Simulation summary

Calculations on a neutral lattice vacancy (site 1 of 2) in Ge in P4_2/mnm, no. 136 (48-atom cell, from the pure elements) with Tersoff (force field) yield a formation energy of 3.7 eV.

With PBEsol, we obtain for neutral antisite Ge on the Au sublattice (site 2 of 3) in La2Au4AgGe3 in P-4m2, no. 115 (30-atom cell, from the pure elements) a formation energy of 0.6 eV.

With optB88-vdW, we obtain for neutral interstitial W in HfW2C2 in R-3m, no. 166 (35-atom cell, from the pure elements) (remark: doubtful: it includes the strain energy of another functional's geometry) a formation energy of 6.9 eV.

With PBEsol, we obtain for neutral interstitial Cu in Cu2ZnI4 in I-42m, no. 121 (35-atom cell, from the pure elements) a formation energy of 2.0 eV.

With PET-OMat-S (machine-learned potential), we obtain for neutral antisite Hf on the Zr sublattice (next to 4 C and 2 N) in HfZrCN in I-4m2, no. 119 (32-atom cell, from the pure elements) a formation energy of -0.1 eV.

Calculations on a neutral vacant Ti site (site 3 of 3) in Ti4Mo3Al9 in P4/mmm, no. 123 (32-atom cell, from the pure elements) with HSE06 (remark: doubtful: it includes the strain energy of another functional's geometry) yield a formation energy of 1.6 eV.

Calculations on neutral interstitial K in KTiPSe5 in P-1, no. 2 (32-atom cell, from the pure elements) with WC (remark: doubtful: it includes the strain energy of another functional's geometry) yield a formation energy of -1.8 eV.

Calculations on a neutral Au interstitial in Ta2O5 in Cmmm, no. 65 (28-atom cell, from the pure elements) with PBEsol yield a formation energy of 3.4 eV.

Calculations on a neutral vacant Al site in Ag3Al in P4/mmm, no. 123 (32-atom cell, Al-rich) with OFR2 (remark: doubtful: it includes the strain energy of another functional's geometry) yield a formation energy of 0.6 eV.

With r²SCAN, we obtain for a neutral C interstitial in PuH2 in Fm-3m (24-atom cell, H-rich) (remark: not the ground state) a formation energy of 0.9 eV.

With MACE-MPA-0 (machine-learned potential), we obtain for a neutral Cu interstitial in K3InCl6 in R-3, no. 148 (30-atom cell, from the pure elements) a formation energy of 1.1 eV.

With HSE06, we obtain for a neutral vacant Al site in K3AlO3 in C2/m, no. 12 (28-atom cell, from the pure elements) (remark: doubtful: it includes the strain energy of another functional's geometry) a formation energy of 11.0 eV.